The reaction Ru(chd)(CO)2* + H2 → RuH(CO)2(chd·H)* (and then RuC8H10O2 leaves to the gas) on amorphous HfO2 with 6.7 OH per nm², carrying the product of Ru(chd)(CO)3 → Ru(chd)(CO)2* + CO (1.19 nm² cell, gas at 10 Pa) was studied in transition-state theory on ωB97M-V//r²SCAN+rVV10 (remark: not checked against measurements; a higher saddle may lie on the way; a lower path may exist; one patch of a glass that a learned potential made), where its log10 of the surface reaction rate constant relative to the adsorbed state, k in s⁻¹, T = 250 °C equals 3.7. The reaction HfCp(NMe2)3 → Hf(C5H5)(NMe2)2* + NMe2* (HfCp(NMe2)3 = (cyclopentadienyl)tris(dimethylamido)hafnium) on model of the native oxide film on cobalt, wurtzite CoO(0001) with bridging OH at a surface density of 5.7 nm⁻² (1.40 nm² cell, gas at 10 Pa) was studied in transition-state theory on optB88-vdW//r²SCAN+rVV10 (remark: r2SCAN+rVV10 missed its lab check on sticking probabilities; a lower path may exist; includes a rearrangement of the surface; this method nearly closes the oxide's gap; with estimated vibrations), where its log10 of the surface reaction rate constant relative to the adsorbed state, k in s⁻¹, T = 250 °C equals 10.1. Within transition-state theory on rev-vdW-DF2//r²SCAN+rVV10, the reaction [C4H9S]* + SiH(NMe2)3 → NMe2* + [C4H9S]SiH(NMe2)2 (SiH(NMe2)3 = tris(dimethylamino)silane) at a full inhibitor layer of butanethiol (bound by BuSH → C4H9S* + ½ H2; 6.1 per nm²), less one molecule per cell, on bare W(110) (1.48 nm² cell, gas at 10 Pa) (remark: not checked against measurements; from a constrained structure, not a true saddle; the reference layer relaxed to a lower form; with estimated vibrations) is found to have a log10 of the surface reaction rate constant relative to the adsorbed state, k in s⁻¹, T = 250 °C of -34.8. The reaction O-H* + HfCl4 → O-HfCl3* + HCl at a full inhibitor layer of ethanol (bound by EtOH + OH* → C2H5O* + H2O; 3.4 per nm²) on native oxide of molybdenum, modeled as amorphous MoO3 with 4.1 OH per nm² (1.46 nm² cell, gas at 10 Pa) was studied in transition-state theory on ωB97M-V//r²SCAN+rVV10 (remark: not checked against measurements; from a constrained structure, not a true saddle; its electronic state is in doubt; one patch of a glass that a learned potential made; with estimated vibrations), where its log10 of the surface reaction rate constant relative to the adsorbed state, k in s⁻¹, T = 250 °C equals 3.2. The reaction MoO2Cl2 → MoOCl2* + O* on Mo(110), with half a layer of O in threefold hollows (2×1) (1.12 nm² cell, gas at 10 Pa) was studied in transition-state theory on rev-vdW-DF2//r²SCAN+rVV10 (remark: this method missed its lab check on sticking probabilities; a bond of the adsorbed molecule is much longer than in the gas; a higher saddle may lie on the way; with estimated vibrations), where its log10 of the surface reaction rate constant relative to the adsorbed state, k in s⁻¹, T = 250 °C equals 9.6. Within transition-state theory on rev-vdW-DF2//r²SCAN+rVV10, the reaction RuO4 → RuO3* + O* at a full inhibitor layer of butanethiol (bound by BuSH → C4H9S* + ½ H2; 6.1 per nm²) on bare Cu(111) (1.48 nm² cell, gas at 10 Pa) (remark: not checked against measurements; from a constrained structure, not a true saddle; the adsorbed precursor is ionized, so this holds only at about one per cell; the inhibitors move aside, over an unknown barrier; the top may be a constrained point on the way into the layer; the top of the way in, as none of the reaction's own was located; with estimated vibrations) is found to have a log10 of the surface reaction rate constant relative to the adsorbed state, k in s⁻¹, T = 250 °C of -2.8. Within transition-state theory on optB88-vdW//r²SCAN+rVV10, the reaction [C6H5O]* + Hf(NMe2)4 → NMe2* + [C6H5O]Hf(NMe2)3* (Hf(NMe2)4 = tetrakis(dimethylamido)hafnium) at a full inhibitor layer of phenol (bound by phenol → C6H5O* + ½ H2; 2.5 per nm²), less one molecule per cell, on bare Ru(0001) (1.57 nm² cell, gas at 10 Pa) (remark: not checked against measurements; an unconfirmed saddle; with estimated vibrations) is found to have a log10 of the surface reaction rate constant relative to the adsorbed state, k in s⁻¹, T = 250 °C of 0.2. Within transition-state theory on HSE06-D3(BJ)//r²SCAN+rVV10, the reaction N-H* + HfCl4 → N-HfCl3* + HCl at a full inhibitor layer of octylphosphonic acid (bound by OctPO3H2 + NH2* → PC8H18O3* + NH3; 4.3 per nm²) on amorphous Si3N4 with surface densities of 4.3 NH2 and 4.3 NH per nm² (1.16 nm² cell, gas at 10 Pa) (remark: not checked against measurements; from a constrained structure, not a true saddle; its edge-sharing tetrahedra may be unusually reactive; one patch of a glass that a learned potential made; the slab has a lower form; with estimated vibrations) is found to have a log10 of the surface reaction rate constant relative to the adsorbed state, k in s⁻¹, T = 250 °C of -23.4. Within transition-state theory on optB88-vdW//r²SCAN+rVV10, the reaction O-H* + MoCl5 → O-MoCl4* + HCl at a full inhibitor layer of benzoic acid (bound by PhCOOH + OH* → C7H5O2* + H2O; 3.4 per nm²) on amorphous SiO2 with 4.1×10¹⁴ OH/cm² (1.45 nm² cell, gas at 10 Pa) (remark: not checked against measurements; a higher saddle may lie on the way; one patch of a glass that a learned potential made; the slab has a lower form; with estimated vibrations) is found to have a log10 of the surface reaction rate constant relative to the adsorbed state, k in s⁻¹, T = 400 °C of -9.4. The reaction Si-H* + Hf(MeCp)2Me(OMe) → Si-OMe* + HfH(MeCp)2Me (Hf(MeCp)2Me(OMe) = methoxo(methyl)bis(methylcyclopentadienyl)hafnium) on H/4H-SiC(0001) (one H on every first-layer Si) (0.98 nm² cell, gas at 10 Pa) was studied in transition-state theory on HSE06-D3(BJ)//r²SCAN+rVV10 (remark: r2SCAN+rVV10 missed its lab check on sticking probabilities; a lower path may exist; on the hexagonally stacked one of this polytype's two terraces; with estimated vibrations), where its log10 of the surface reaction rate constant relative to the adsorbed state, k in s⁻¹, T = 250 °C equals -14.9. The reaction Ge-H* + MoOCl4 → Ge-MoOCl3* + HCl on Ge(100)-(2×1), with one H on each dimer atom (1.28 nm² cell, gas at 10 Pa) was studied in transition-state theory on HSE06-D3(BJ)//r²SCAN+rVV10 (remark: r2SCAN+rVV10 missed its lab check on sticking probabilities; an electron probably moves on adsorption; its electronic state is in doubt; the path was followed in a higher electronic state; with estimated vibrations), where its log10 of the surface reaction rate constant relative to the adsorbed state, k in s⁻¹, T = 250 °C equals 3.9. Within transition-state theory on rev-vdW-DF2//r²SCAN+rVV10, the reaction Ru(EtCp)2 → Ru(EtCp)* + EtCp* (Ru(EtCp)2 = bis(ethylcyclopentadienyl)ruthenium) at a full inhibitor layer of aniline (bound by aniline + OH* → C6H6N* + H2O; 4.9 per nm²) on hydroxylated wurtzite ZnO(0001) (5.6 bridging OH/nm²) (1.44 nm² cell, gas at 10 Pa) (remark: not checked against measurements; from a constrained structure, not a true saddle; the polar slab has an unscreened field; with estimated vibrations) is found to have a log10 of the surface reaction rate constant relative to the adsorbed state, k in s⁻¹, T = 250 °C of -78.5. Within transition-state theory on rev-vdW-DF2//r²SCAN+rVV10, the reaction LaCp3 → La(C5H5)2* + C5H5* (LaCp3 = tris(cyclopentadienyl)lanthanum) at a full inhibitor layer of aniline (bound by aniline → C6H6N* + ½ H2; 4.5 per nm²) on bare (100) face of TiN (1.78 nm² cell, gas at 10 Pa) (remark: not checked against measurements; a surface atom is drawn up, over an unknown barrier; from a constrained structure, not a true saddle; its electronic state is in doubt; with estimated vibrations) is found to have a log10 of the surface reaction rate constant relative to the adsorbed state, k in s⁻¹, T = 250 °C of -63.8. Within transition-state theory on rev-vdW-DF2//r²SCAN+rVV10, the reaction GeCl4 → GeCl3* + Cl* (opening one of the surface's Si-Si bonds) on Si(110) surface with each topmost Si atom capped by one hydrogen atom (1.25 nm² cell, gas at 10 Pa) (remark: this method missed its lab check on sticking probabilities; a lower path may exist; a structure isn't fully relaxed; with estimated vibrations) is found to have a log10 of the surface reaction rate constant relative to the adsorbed state, k in s⁻¹, T = 250 °C of -13.7. Within transition-state theory on ωB97M-V//r²SCAN+rVV10, the reaction O-H* + MoO2Cl2 → O-MoO2Cl* + HCl at a full inhibitor layer of butylphosphonic acid (bound by BuPO3H2 + OH* → PC4H10O3* + H2O; 1.4 per nm²), less one molecule per cell, on a-WO3 surface (4.1 OH nm⁻²) representing the native oxide of tungsten (1.46 nm² cell, gas at 10 Pa) (remark: not checked against measurements; a lower path may exist; from a constrained structure, not a true saddle; one patch of a glass that a learned potential made; the constraint may raise the top; with estimated vibrations) is found to have a log10 of the surface reaction rate constant relative to the adsorbed state, k in s⁻¹, T = 400 °C of 7.7. The reaction Mo(MeCp)(CO)2(NO) → Mo(MeCp)(CO)(NO)* + CO (Mo(MeCp)(CO)2(NO) = dicarbonyl(methylcyclopentadienyl)(nitrosyl)molybdenum) on amorphous Ta2O5 with 4.7×10¹⁴ OH/cm² (1.27 nm² cell, gas at 10 Pa) was studied in transition-state theory on ωB97M-V//r²SCAN+rVV10 (remark: r2SCAN+rVV10 missed its lab check on sticking probabilities; one patch of a glass that a learned potential made; other bonds change too; the slab has a lower form; with estimated vibrations), where its log10 of the surface reaction rate constant relative to the adsorbed state, k in s⁻¹, T = 250 °C equals 0.3. The reaction GaCl3 → GaCl2* + Cl* at a full inhibitor layer of aniline (bound by aniline + OH* → C6H6N* + H2O; 4.5 per nm²), less one molecule per cell, on amorphous Al2O3 with 7.2 OH per nm² (1.11 nm² cell, gas at 10 Pa) was studied in transition-state theory on rev-vdW-DF2//r²SCAN+rVV10 (remark: not checked against measurements; from a constrained structure, not a true saddle; one patch of a glass that a learned potential made; the slab has a lower form; the top may be a constrained point on the way into the layer; with estimated vibrations), where its log10 of the surface reaction rate constant relative to the adsorbed state, k in s⁻¹, T = 250 °C equals 10.6. Within transition-state theory on optB88-vdW//r²SCAN+rVV10, the reaction HfCl4 → HfCl4* (between the inhibitors) at a full inhibitor layer of 3-hexyne (bound by hexyne + H* → C6H11*; 2.8 per nm²) on Cu2O(100) with a bridging OH density of 5.6 nm⁻², as a model of the native oxide on Cu (1.43 nm² cell, gas at 10 Pa) (remark: not checked against measurements; a lower path may exist; from a constrained structure, not a true saddle; the top may be a constrained point on the way into the layer; with estimated vibrations) is found to have a log10 of the surface reaction rate constant relative to the adsorbed state, k in s⁻¹, T = 250 °C of 2.7.